- MoVN2 [No. 164], +3% [0001] uniaxial strain: SevenNet-l3i5 (machine-learned potential) strain-induced change in total energy 18.45 meV/atom, uniaxial stress (tension positive) 20.40 GPa